Within GGA-PBEsol, VB4 (Immm) (on the lattice of MnB4) is found to have a mean density of states in a window of roughly ±0.2 eV centred on EF of 0.300 states/eV per atom.